| crystal | case | functional | remark | harmonic normal-mode frequency [cm-1] |
|---|---|---|---|---|
| OH-terminated amorphous SiO₂ (4.1 OH nm⁻²) | band of the Si-O stretch of OH bonded to Si (the lower in wavenumber of 2 such; one mode per cell) at the reacting site before the step O-H* + O-SiCl3* → (O)2SiCl2* + HCl (earlier: SiCl4 binds at O-H and loses Cl as HCl), 1.5 nm² cell | rev-vdW-DF2 | such values missed their lab check in r2SCAN+rVV10; one small patch, and a learned potential made the glass | 904 |